* cubic AsB: WC directionally averaged hole effective mass (harmonic mean) 0.229 m₀